Crystal & Symmetry & Functional & Calculated band gap [eV] \\
\hline
ZnCdP4 & No. 76 & HSE06 & 2.13 \\
InGa3B4O12 & No. 15 & HSE06 & 4.94 \\
In2P3N7 & No. 113 & HSE06 & 2.92 \\
Al15Co12Li8Na & No. 65 & r²SCAN & 0.00 \\